DFT results

With r²SCAN, we obtain for the neutral O vacancy in t-VLaO$_4$ (O-rich) a unrelaxed formation energy of 5.97 eV and a change of net moment of 0.0 μB. With HSE, we obtain for an O-for-As substitution in SnZnSbAs in Cc, no. 9 (remark: further charges may be stable) a transition level above valence band (+1/-1) of 0.19 eV and a transition level below conduction band (+1/-1) of 0.32 eV. With r2SCAN+rVV10, we obtain for the 193Ir nuclear gamma resonance (NGR) spectrum of IrCdKCl$_6$ in P312, no. 149 a quadrupole splitting (Ir) of 0.11 mm/s, a field gradient Vzz (Ir) of 0.74 ×10²¹ V/m² and a field gradient's asymmetry (Ir) of 0.00. Calculations on B$_4$C(010) [Cm] grown on PbSe(100) [Fm$\bar{3}$m] with r2SCAN+rVV10 yield an interface dipole of 0.60 eV. Calculations on electron carriers in beta-K$_2$Te$_2$ in P6$_3$/mmc, no. 194 with HSE06+SOC yield a Seebeck coefficient at 600 K (doping 1e+21 per cm³) of -57 μV/K. Calculations on the 197Au nuclear gamma resonance (NGR) spectrum of AlGaAuTi in Pmmm, no. 47 with r²SCAN yield a quadrupole splitting (Au) of 2.17 mm/s, a field gradient Vzz (Au) of 19.9 ×10²¹ V/m² and a field gradient's asymmetry (Au) of 0.42. Calculations on the 197Au nuclear gamma resonance (NGR) spectrum of InAu$_2$Dy$_2$ in P4/mbm, no. 127 with r²SCAN yield a quadrupole splitting (Au) of 2.27 mm/s, a field gradient Vzz (Au) of 20.2 ×10²¹ V/m² and a field gradient's asymmetry (Au) of 0.62. Calculations on HgCeRbSe$_3$ in Cmcm, no. 63 with r2SCAN+rVV10 yield a field gradient Vzz (Hg) of -19.3 ×10²¹ V/m² and a field gradient's asymmetry (Hg) of 0.26. Calculations on CaCu3Ir4O12 in Im-3 with r²SCAN yield a Curie temperature of 68 K. Calculations on ScAuBaS$_3$ in P2$_1$/m, no. 11 with r²SCAN yield a quadrupole coupling size (Au) of 279 MHz and a highest NQR line (Au) of 140 MHz. With r2SCAN+rVV10, we obtain for UY$_2$Rb$_2$Se$_6$ in C2/m, no. 12 a net moment of 0.18 μB per atom. Calculations on an O-for-N substitution in zinc-blende GaN (in the growth that favours it most) with r2SCAN with HSE06 band edges (remark: further charges may be stable) yield a formation energy with Fermi level in mid gap of -0.30 eV.